First-principles data

Cu2AgPS4 (space group Pmn2_1, #31), Cu vacancy | DFT-HSE06 | ε(0/-) − E_v 0.11 eV | E_c − ε(0/-) 2.31 eV
CdIn4P4Se (space group R3m), O on P's site, site 3a at 0 0 0.05 | r²SCAN+rVV10 with HSE06 band edges | ε(+/0) − E_v 1.16 eV | E_c − ε(+/0) 0.09 eV
Ga2CrMoO6 (space group C2/c), (001) surface, ending in 3 O over Ga, from the bulk band edges | r²SCAN+U | ionization energy 5.81 eV
SbB2O4F (space group P32), (10-10) surface, ending in F over O and SbB, from the bulk band edges | DFT-r2SCAN | ionization energy 8.00 eV